Computed values

Crystal, Symmetry, Case, Method, "d_min(Sn–Cd), q = +2 [Å]", off-centre displacement of the Sn atom at charge +2 [Å], "d_min(Sn–Cd), q = -1 [Å]", off-centre displacement of the Sn atom at charge -1 [Å]
zinc-blende CdTe, F-43m, Sn on Te's site, r2SCAN+rVV10, 2.81, 1.78, 2.68, 0.03